DFT results

r²SCAN+rVV10 gives MnAlTe4 (space group P2/m, monoclinic) a DOS at the Fermi level (SOC included) of 0.39 per eV per atom.
r²SCAN+rVV10 predicts that Cs2PbCl6 (space group Fm-3m, cubic) has a convex hull distance ΔE_hull of 0.0 meV/atom, a cohesive energy of 3.08 eV atom⁻¹, a volumetric mass density of 4.09 g/cm3 and a formation energy per atom including spin-orbit coupling of -1.665 eV atom⁻¹.
DFT (r2SCAN) gives Sr3Ga11 (space group Immm) a mean Bader effective charge QB of Sr of 1.32 e and a mean Bader effective charge QB of Ga of -0.36 e.
DFT (r2SCAN) gives Mg2Ir2Ga (space group P4/mbm, tetragonal) a DOS at the Fermi level of 0.16 per eV per atom.
DFT (r2SCAN) predicts that NaInCr2O8·2H2O (space group C2/m) has a 2p orbital population per O atom (occupied states) of 4.8, a mean energy of the filled oxygen 2p states measured from the valence band edge of -2.19 eV, a 1s orbital population per H atom (occupied states) of 0.3 and a mean energy of the filled hydrogen 1s states measured from the valence band edge of -7.14 eV.
DFT (r2SCAN) predicts that SrBiF5 (space group Pbcm, orthorhombic) has a mean Bader effective charge QB of Sr of 1.74 e, a mean Bader effective charge QB of Bi of 2.22 e and a mean Bader effective charge QB of F of -0.79 e.
r²SCAN+U shifted to the HSE06 gap predicts that KMoO(PO4)Cl (space group P4/nmm, tetragonal) has a n(0) of 1.77, an electronic contribution to the dielectric constant of 3.12, a n at 589 nm of 1.81, a double refraction at long wavelengths of 0.157, an optical anisotropy Δn (589 nm) of 0.170 and a Vd of 23.
DFT (r2SCAN) predicts that Sr2Rh5Cu5 (space group Pmmm, orthorhombic) has an orbital-resolved DOS at EF for Sr 4d (eV⁻¹ per Sr atom) of 0.13, an orbital-resolved DOS at EF for Rh 4d (eV⁻¹ per Rh atom) of 0.97 and an orbital-resolved DOS at EF for Cu 3d (eV⁻¹ per Cu atom) of 0.19.
DFT (r2SCAN) gives Cu3(P2O7)2 (space group P21/c, monoclinic) a net magnetization of 0.05 μ_B/atom.
DFT (r2SCAN) predicts that Pr5Sn3 (space group P63/mcm, hexagonal) (remark: 4f levels left out) has a DOS at the Fermi level (SOC included) of 0.77 per eV per atom.
DFT (r2SCAN) predicts that ThCuSnH (space group P-3m1, trigonal) has an average volume per atom of 18.1 Å3/atom.
DFT (r2SCAN) predicts that CuCrSnSe4 (space group Imma, orthorhombic) has a convex hull distance ΔE_hull of 0.0 meV/atom, a cohesive energy of 3.54 eV atom⁻¹, a volumetric mass density of 5.91 g/cm3 and a formation energy per atom including spin-orbit coupling of -0.570 eV atom⁻¹. As measured, CuCrSnSe4 (cubic, Fd-3m) has a density of 5.85 g/cm³ (experimental density).
DFT (r2SCAN) gives SbB3O6 (space group C2, monoclinic) a K/G of 1.47, a longitudinal sound velocity of 5.47 km/s, a S-wave velocity VS of 3.27 km/s, a vm of 3.62 km/s, a ΘD of 483 K and a glass limit of κ_lat of 1.3 W/(m K).
DFT (r2SCAN) gives Ru4RhAl5 (space group P4/mmm, tetragonal) (remark: metallic, and in good metals electrons carry most of the heat) a κe (Wiedemann–Franz, 300 K) of 81 W/(m K), a K/G of 1.87, a longitudinal sound velocity of 6.85 km/s, a S-wave velocity VS of 3.83 km/s, a vm of 4.26 km/s, a ΘD of 537 K and a glass limit of κ_lat of 1.4 W/(m K).
DFT (r2SCAN) gives SrFeCoP2 (space group I-4m2, tetragonal) an average interband ε₂ between 800 and 2500 nm of 22.
r²SCAN shifted to the HSE06 gap gives CrSn3(PO4)6 (space group R3, rhombohedral) a n(0) of 2.11, an electronic contribution to the dielectric constant of 4.45, a n at 589 nm of 2.80, a double refraction at long wavelengths of 0.056, an optical anisotropy Δn (589 nm) of 0.648 and a threshold energy for direct absorption of 1 per micrometer of 1.66 eV.